Simulation summary

gas-phase dissociative electron attachment e⁻ + SnMe2I2 → SnMeI2⁻ + CH3 by PBE0-D3(BJ)//ωB97X-D3(BJ) (remark: not checked against measurements) → thermochemical threshold Eth(0 K) -0.44 eV
bare Co(0001) slab, reacted GeH4 (split into GeH (on Co) and 3 × H (on Co)), 1.19 nm⁻² coverage by r2SCAN on r2SCAN+rVV10 geometries (remark: other products may be lower) → electron work function (EWF) with adsorbate 4.56 eV